Calculated properties

r2SCAN+rVV10 run on m-HfO2 (011) slab in vacuum (P21/c, 8 cation layers), +3% equibiaxial strain, adsorbate-free (remark: not checked against measurements) finished: γ_surf (mean of both faces, relative to the equally strained crystal) = 1.83 J m-2, relative energy (unstrained monoclinic P21/c bulk taken as zero) = 628.5 meV per cation, energy of the bulk counterpart under the same strain above the strain-free bulk P21/c phase = 62.2 meV per cation, magnitude of the vacuum-level step across the film = 0.00 eV
r2SCAN on r2SCAN+rVV10 geometries run on polar o-phase (Pca21) ZrO2 (010) film with 6 layers of metal ions and vacuum on both sides, polar axis [001], HF-covered surfaces (1 HF/27 Å² each) (remark: not checked against measurements) finished: γ_surf (mean of both faces, relative to the crystal and free HF at 0 K) = 0.48 J m-2, relative energy ΔE taking the bulk m-phase (P21/c) and isolated HF at 0 K as zero = 183.4 meV per cation, bulk energy difference ΔE, parent phase minus monoclinic (P21/c) phase = 50.0 meV per cation, adsorption energy per HF relative to the bare film (negative if favorable) = -2.316 eV